Calculated properties

r2SCAN predicts that HfCu2MgTe4 (I-42m) has a formation enthalpy of -0.53 eV/atom.
HSE06 gives AlCrMnB2 (C2/m) a formation enthalpy of -0.01 eV/atom.
PBEsol gives YPdZn2Al (Imm2) a formation enthalpy of -0.55 eV/atom.
PBEsol gives Pd2LiH (Fd-3m) a formation enthalpy of -0.12 eV/atom.
AM05 predicts that NiWP (P-62m) (remark: doubtful: it includes the strain energy of another functional's geometry) has a formation enthalpy of -0.48 eV/atom.
SG4 predicts that Mg2InGa (P4/mmm) has a formation enthalpy of -0.14 eV/atom.
PBEsol gives Ge2Sn3Si2C (Amm2) a formation enthalpy of 0.49 eV/atom.
MACE-MPA-0+D3(BJ) (machine-learned potential) gives ZnMgGeO4 (Cmc21) a formation enthalpy of -2.06 eV/atom.
r2SCAN gives InKO2 (P63/mmc) a formation enthalpy of -1.81 eV/atom.
vdW-DF-C09 gives MgCs2I2Br2 (I4/mmm) a formation enthalpy of -2.01 eV/atom.
HSE06 predicts that Cu3Rh2Ba (P6/mmm) has a formation enthalpy of -0.04 eV/atom.
r2SCAN+rVV10 predicts that CdPt2Fe (P4/mmm) (remark: doubtful: it includes the strain energy of another functional's geometry) has a formation enthalpy of -0.37 eV/atom.